[r2SCAN] Ba2SrSi6 (space group P6/mmm): nearest-neighbour Si–Si distance = 2.37 angstrom, shortest Sr–Si bond length = 3.44 angstrom, shortest Ba–Si bond length = 3.45 angstrom
[r2SCAN+U shifted to the HSE06 gap] monoclinic Fe7O16Si4 (space group P2_1/c, monoclinic): n(589 nm) at 28° from c = 1.92, refractive index for 589 nm light polarised parallel to the b-axis = 1.97, real part of the refractive index at 589 nm with the electric field 27° off the a axis = 1.97